Simulation summary

| Compound | Symmetry | Method | Remark | Computed bandgap energy [eV] | measured |
|---|---|---|---|---|---|
| defect chalcopyrite CdGa2S4 | I-4 | hybrid DFT (HSE06) | - | 3.3 | band gap 3.4 eV (indirect, optical absorption) |
| Mg₂₅Al₂O₂₈ | #12 | HSEsol | - | 6.0 | - |
| Sm₃AlS₆ | #36 | hybrid DFT (HSE06) | 4f levels left out | 3.0 | - |
| potassium zirconate | #62 | DFT (r2SCAN) | - | 4.4 | - |